DFT results

PBE0-D3(BJ)//ωB97X-D3(BJ) run on the gas-phase ion-pair formation e⁻ + GaH(NMe2) → GaH⁻ + NMe2⁺ (rearranged) + e⁻ (remark: not checked against measurements) finished: thermochemical threshold energy at 0 K = 7.31 eV
PBEsol on HSE06 geometries run on fully strained Si₀.₅Ge₀.₅ on Si(001), Si vacancy (charge -2; 7.7 Å into the Si0.5Ge0.5 from the interface; nearest its centre are Ge at 1.8 Å, Si at 1.9 Å and Ge at 2.0 Å) in a stack (remark: atoms' shifts narrowly missed their lab check; one small model of the interface; not converged with the cell's size) finished: initial-state Ge 2p binding-energy shift caused by the defect (one atom 4.4 Å from the defect's centre) = -0.33 eV
LAK with a full core hole on r2SCAN geometries run on amorphous InGaZnO4 (cooled at 3 K/ps), O atom (neighbours Ga at 1.81 Å (which has 4 O), In at 2.15 Å (5 O), In at 2.17 Å (7 O)), defect-free, quenched sample 6, 1 eV broadening, energy scale calibrated to ZnO's measured peak (remark: such values missed their lab check; a learned potential made the glass) finished: onset of the O K-edge absorption (where the cross-section reaches 0.25 Mb) = 531.54 eV, centroid of the O K-edge absorption (over 528 to 548 eV) = 538.47 eV, peak energy of the O K-edge absorption (1st of 3 peaks) = 534.3 eV, peak energy of the O K-edge absorption (2nd of 3 peaks) = 538.8 eV, peak energy of the O K-edge absorption (3rd of 3 peaks) = 545.4 eV
r²SCAN run on Mo₂C (Pbcn), interstitial fluorine atom, other low-energy F position, 6 Mo + 5 C coordination, distance to nearest ideal Mo site 1.87 Å (remark: not checked against measurements) finished: relative energy (above r2SCAN's most stable site, which has F next to 3 Mo and 1 C; without zero-point energy) = 0.12 eV
r2SCAN+rVV10//rev-vdW-DF2 run on reaction Cu(hfac)(cod)(g) + 11/4 O2(g) → Cu(s) + cod(g) + 5/4 CF4(g) + 15/4 CO2(g) + HF(g), cod: 1,5-cyclooctadiene, hfac: hexafluoroacetylacetonate (remark: this method missed its lab check, putting depositions too far uphill) finished: electronic reaction energy = -12.31 eV, reaction free energy with each gas at 1 bar (200 °C) = -14.61 eV, reaction free energy with each gas at 1 bar (300 °C) = -15.07 eV, reaction free energy with each gas at 1 bar (400 °C) = -15.53 eV
r²SCAN run on rhombohedral LaAlO₃, interstitial hydrogen atom, charge -1, Ci symmetry, local vibrational mode: the 3rd highest of 3 finished: isotope shift of the harmonic wavenumber (D in place of the defect's H) = -286.9 cm-1, harmonic H/D wavenumber ratio (D in place of the defect's H) = 1.354
ωB97M-V/C-PCM//B3LYP-D4 run on Si–Si bond rupture in aqueous medium with HF as the etching species (silicon represented by the cluster Si(SiH₃)(OH)₂–SiH₃), 1 more explicit water molecule(s), etchant 1 M, non-lowest associative channel (remark: this method missed its lab check) finished: Gibbs energy barrier at 25 °C (largest rise from the reactants or any minimum reached first) = 113.0 kJ/mol
HSE06-D3//r2SCAN+rVV10 run on atomic N adsorbed on GaN(0001), with three Cl for every four top Ga atoms, coverage 0.95 per nm² (remark: not checked against measurements; the slab has an unscreened polarization field; at best metastable, as a reacted form is lower in r2SCAN+rVV10; a bond of the surface opens) finished: adsorption energy (negative if bound) = -1.72 eV, adsorption energy (against half a free N2 molecule) = 3.18 eV
HSE06 run on dangling bond on a Ga atom bonded to three N, with O added, near the interface of SiO₂ on the polar orientations of Al₀.₂₅Ga₀.₇₅N, 0.6 Å into Al₀.₂₅Ga₀.₇₅N from its metal-face (0001) plane, which forms interface 1 with SiO₂ (remark: one site in one model; a metastable level; a lower structure may be missing; the passivant also bonds to other atoms; this method missed its lab check) finished: transition level above valence band of Al0.25Ga0.75N (0/-1) = 1.03 eV
ωB97M-V/SMD//B3LYP-D4 run on Si–Ge oxidation by H₂SO₅(aq) in SiGe modeled as the SiH(GeH₃)(OH)-GeH₃ cluster, multi-step oxidation pathway, 3 extra explicit waters, 1 mol L⁻¹ pre-associated etchant (remark: this method missed its lab check; probably too high, as this functional overestimates saddles with a long O-O bond) finished: Gibbs energy of the third transition state relative to the separated reactants (Si-O forms, Ge-O forms, Si-Ge breaks, O-O breaks and H transfer, 25 °C) = 93.2 kJ/mol
RPBE//rev-vdW-DF2 run on Si₂Cl₆(ads) on Si-terminated t-MoSi₂(112) (I precoverage = 4.8 nm⁻²), slab area 1.24 × 10⁻¹⁴ cm² per cell (remark: the same calculation in rev-vdW-DF2 missed its lab check on clean surfaces) finished: adsorption energy (negative if bound) = 0.22 eV, change in adsorption energy from the clean surface (positive if weaker) = -0.16 eV
r2SCAN+rVV10 run on SiH2(NHtBu)2 adsorbed on bare TiN(111), ending in Ti, molecular adsorbate, areal density 0.68 nm⁻² (remark: the slab's magnetism is unchecked; the slab's magnetism is probably much exaggerated; at best metastable, as a reacted form is lower in r2SCAN+rVV10) finished: shortest bond from adsorbate Si to surface Ti = 2.55 Å, shortest bond from adsorbate N to surface Ti = 2.25 Å, shortest bond from adsorbate H to surface Ti = 1.83 Å, largest change in Si-H bond length on adsorption = 0.212 Å, largest change in Si-N bond length on adsorption = 0.133 Å, largest change in C-N bond length on adsorption = 0.039 Å
RPBE//rev-vdW-DF2 run on RuCl₂(CO)₃* → RuCl(CO)₃* + Cl* on Al-terminated RuAl(100) with 14.9 Al/nm² preadsorbed, slab area 1.07 × 10⁻¹⁴ cm² per cell (remark: the layer is metastable; a lower path, on which other bonds change too, may exist) finished: energy of the transition state relative to the gas-phase reactant = -1.22 eV
r2SCAN+rVV10//rev-vdW-DF2 run on reaction Ni(iPr-amd)2* → Ni(iPr-amd)* + iPr-amd* on Al/Ni-terminated NiAl(110) precovered with 12.2 Al per nm², 1.64 nm² cell, iPr-amd: N,N'-diisopropylacetamidinate (remark: the same calculation in rev-vdW-DF2 missed its lab check on clean surfaces' barriers; the saddle has no imaginary mode on a rigid slab; the surface itself rearranges) finished: energy of the transition state relative to the gas-phase reactant = -3.09 eV
PBEsol ΔSCF on r2SCAN+rVV10 geometries run on Ag(111) (clean surface), surface Ag atom (bonded to 9 Ag, and to Cl of the adsorbate; level with the adsorbate-free surface's top heavy atom; one of 3 alike) beside the adsorbed product of the step TiCl4 → TiCl3* + Cl*, adsorbate coverage of 0.87 per nm² (remark: its lab check passed, but had no case like this; the product may have lower forms) finished: core-level Ag 3d5/2 binding energy (from the Fermi level, calibrated to one measured line) = 368.10 eV, core-level Ag 3d5/2 binding-energy shift (relative to the substrate's own line) = -0.22 eV
r²SCAN run on amorphous In-Zn-O with In:Zn = 1:1, Zn atom (neighbours O at 1.95, 1.96, 2.05 and 2.18 Å; H at 1.83 Å; nearest metal Zn at 2.76 Å; 1.83 Å from the defect) at an O vacancy with one H 4.6 Å away (charge -1; as H on metal; the missing O was bonded to 3 In and 1 Zn; the metals nearest to the vacant site are In at 1.7 Å, In at 2.3 Å, In at 2.5 Å, In at 2.5 Å and Zn at 3.5 Å) (remark: such values missed their lab check; a learned potential made the glass; it may ionize in a larger cell; metals trap two of the electrons, and in HSE06 such forms are almost never as stable as charge +1) finished: quadrupole coupling C_Q of ⁶⁷Zn = -11.1 MHz, field-gradient asymmetry η = 0.81
r²SCAN run on amorphous In-Ga-Zn oxide (In:Ga:Zn = 3:2:1), O atom (bonded to 3 In and 1 Zn at 2.09 to 2.23 Å), defect-free, quenched sample 5 (remark: such values missed their lab check; a learned potential made the glass) finished: quadrupole coupling C_Q of ¹⁷O = 1.98 MHz, field-gradient asymmetry η = 0.43
transition-state theory on PBEsol with r2SCAN+rVV10's prefactor run on isolated Ta(ads) at step B (triangular microfacet) of Ir(111) (remark: the same calculation in r2SCAN+rVV10 missed its lab check on barriers) finished: rate per path of hopping along the step's foot (25 °C) = 0.0032 s⁻¹, rate per path of hopping along the step's foot (100 °C) = 2.8 s⁻¹, rate per path of hopping along the step's foot (250 °C) = 6400 s⁻¹, rate per path of hopping along the step's foot (400 °C) = 470000 s⁻¹
HSE06 on r2SCAN+rVV10 geometries run on monolayer TaOI₂ in the NbOI₂ structure, structure relaxed starting from a polar configuration (remark: not checked against measurements; it has no polar well) finished: theoretical band gap = 1.82 eV
harmonic transition-state theory on r2SCAN+rVV10//rev-vdW-DF2 run on elementary step CH₃CH₂OH* → CH₃CHOH* + H* on Ru(0001) precovered with 1.9 cyclopentadienyl groups per nm², slab area 1.59 × 10⁻¹⁴ cm² per cell (remark: the same calculation in rev-vdW-DF2 missed its lab check on clean surfaces' barriers) finished: log10 of the forward rate constant in s⁻¹ (200 °C) = 6.4, log10 of the forward rate constant in s⁻¹ (300 °C) = 7.5, log10 of the forward rate constant in s⁻¹ (400 °C) = 8.2, log10 of the backward rate constant in s⁻¹ (300 °C, per site at unit coverages) = 5.4
r2SCAN ΔSCF on HSE06 geometries run on a-Al₂O₃/a-In₃GaZn₂O₈ stack, Al atom (bonded to 4 O at 1.73 to 1.85 Å; 2.1 Å from the defect's centre; 5.1 Å into the amorphous Al2O3 from the interface) at an O vacancy (charge +2; 5.2 Å into the amorphous Al2O3 from the interface) in a stack (remark: atoms' shifts narrowly missed their lab check; one small model of the interface; includes a wider rearrangement of the stack; the frozen core made Al's shifts 12% off in test molecules; not converged with the cell's size) finished: core-level Al 2p binding-energy shift (relative to the same atom without the defect) = 0.80 eV
HSE06 on r2SCAN geometries run on amorphous indium gallium zinc oxide with an atomic ratio of In:Ga:Zn = 3:1:1, H atom (neighbours In at 1.97 Å (which has 5 O), In at 2.05 Å (5 O); nearest O at 2.55 and 2.66 Å) at an O vacancy holding one H (charge +1; as H on metal; the missing O was bonded to 3 In; nearest metals In at 2.0 Å, In at 2.1 Å, In at 2.3 Å, Zn at 2.8 Å and Ga at 3.3 Å) (remark: such values missed their lab check, which had only other elements; a learned potential made the glass; includes a lasting rearrangement of the glass) finished: quadrupole coupling C_Q of ²H = 0.050 MHz, field-gradient asymmetry η = 0.06
transition-state theory with Eckart tunneling on ωB97M-V//ωB97X-D3(BJ) run on RuCl₄ + AlI₃ → RuCl₃I + AlClI₂ (gas-phase ligand exchange) (remark: not checked against measurements; in ωB97M-V at 300 °C it's limited by collisions, so only an upper bound; a ground state's spin is unsure; overstated, as the saddle lies below the reactants) finished: log10 of the rate constant in cm³ molecule⁻¹ s⁻¹ (100 °C, high-pressure limit) = -9.7, log10 of the rate constant in cm³ molecule⁻¹ s⁻¹ (200 °C, high-pressure limit) = -9.7, log10 of the rate constant in cm³ molecule⁻¹ s⁻¹ (300 °C, high-pressure limit) = -9.7, log10 of the rate constant in cm³ molecule⁻¹ s⁻¹ (400 °C, high-pressure limit) = -9.7
r²SCAN run on ZrSi₂ (Cmcm), freestanding (010) thin film (t = 3.22 nm), 21 atomic layers thick, Si surface and Zr subsurface layers 2.14 Å apart on each side before relaxation, [001] transport at 300 K, resolved by projection onto atom-centered spheres finished: share of the ballistic conductance (layer 19 from the top, Si) = 1.7 %, share of the ballistic conductance (layer 20 from the top, Zr) = 10.9 %, share of the ballistic conductance (layer 21 from the top, Si) = 12.3 %
HSE06 run on wurtzite AlN (P6₃mc), pair made of a scandium-for-aluminum substitution and a lithium-for-aluminum substitution, charge +1, spin 3/2, about Cs symmetry, nucleus: Al with 4 N at 1.85 to 1.91 Å, 1.91 Å from the atom with the most spin, mean of 2 alike (remark: the isotropic part lacks core polarization) finished: isotropic ²⁷Al hyperfine coupling a = -8.80 MHz, axial ²⁷Al hyperfine coupling b (A∥ = a + 2b) = 0.44 MHz
ωB97M-V//ωB97X-D3(BJ) run on gaseous Mo(PH3), name: (phosphine)molybdenum (remark: not checked against measurements) finished: anion vertical detachment energy (the anion is in loosely held pieces) = 0.74 eV
TASK on r2SCAN geometries run on AlAs (F-43m) with Mg on 1.56% of the Al sites (3.4×10²⁰ cm⁻³), periodic array of neutral dopants, at the undoped r2SCAN lattice, no spin-orbit coupling (remark: not checked against measurements) finished: Fermi level below the valence band edge (undoped host with as many holes in jellium) = 0.091 eV
RPBE on r2SCAN+rVV10 geometries run on a shorted capacitor of wurtzite AlN (0001) between Pt(111) electrodes, 8 cation planes thick, fcc Pt strained to fit the film, abrupt single-domain model, with 1/3 N added for each outermost cation at its top interface, polarized away from the top interface (remark: not checked against measurements; an electrode reconstructed) finished: out-of-plane electric field in the film (negative if it opposes the polarization) = 5.0 MV/cm
HSE06 ΔSCF run on SiO₂ layer on the (110) surface of silicon, Si atom (bonded to 3 O at 1.60 to 1.62 Å and 1 Si at 2.34 Å; bonded to the added O; 1.4 Å into the amorphous SiO2 from the interface) at a Si dangling bond (backed by two O and one Si) with added O (charge -1; 1.8 Å into the amorphous SiO2 from the interface) in a stack (remark: atoms' shifts narrowly missed their lab check; one small model of the interface; the frozen core made Si's shifts 12% too large in test molecules) finished: core-level Si 2p binding-energy shift (relative to the same atom without the defect) = 0.33 eV
r²SCAN run on amorphous In-Ga oxide (In:Ga = 1:2), O atom (neighbours Ga at 1.84 Å (which has 4 O), Ga at 1.91 Å (4 O), Ga at 1.94 Å (3 O); 2.43 Å from the defect) at an O vacancy (charge 0; the missing O was bonded to 2 In and 1 Ga; nearest metals Ga at 1.4 Å, In at 2.1 Å, In at 2.5 Å, Ga at 2.9 Å and Ga at 3.3 Å) (remark: not checked against measurements; a learned potential made the glass; with the core hole its sign may differ) finished: initial-state O 1s binding-energy shift (relative to its element's mean in the defect-free film) = 0.32 eV, initial-state O 1s binding-energy shift (relative to the same atom without the defect) = 0.60 eV
r²SCAN run on F on N's site with added H near the interface of Si3N4 on the polar faces of GaN, d = 3.2 Å into GaN, interface 1: Ga-polar GaN(0001)/Si₃N₄ (remark: one site in one model; not checked against measurements) finished: passivation reaction energy (negative if exothermic) exchanging atoms with H2 molecules (Fermi level at mid-gap of GaN) = 0.51 eV
LC-ωPBE-D3(BJ)/SMD//B3LYP-D4 run on Si–N bond cleavage in the silicon nitride cluster model Si(NH₂)₃-N(SiH₃)₂ by HF with H₃PO₄ in aqueous solution, reactants plus 3 explicit H2O, preformed etchant complex conc. 1 M, associative mechanism (remark: this method missed its lab check) finished: Gibbs energy of the fourth transition state relative to the separated reactants (Si-F breaks, 25 °C) = -53.8 kJ/mol, Gibbs energy of the fourth intermediate relative to the separated reactants (adduct, 25 °C) = -59.6 kJ/mol, Gibbs energy of the fifth intermediate relative to the separated reactants (adduct, 25 °C) = -82.1 kJ/mol, Gibbs energy of the sixth intermediate relative to the separated reactants (adduct, 25 °C) = -123.8 kJ/mol, Gibbs energy of the seventh transition state relative to the separated reactants (Si-O breaks, 25 °C) = -53.2 kJ/mol, Gibbs energy of the seventh intermediate relative to the separated reactants (adduct, 25 °C) = -72.3 kJ/mol